When the reaction MoHCp2* → MoCp2* + H* on Si-terminated Mo5Si3(110) is calculated with rev-vdW-DF2, the d(Mo–H) at the transition state for the bond being cleaved is 2.32 Å, the rigid-slab imaginary frequency at the first-order saddle point, given as a positive number is 975 cm⁻¹, the Q_ads^TS (Bader, net) is -0.32 e and the ΔZPE‡ (forward) is -0.11 eV.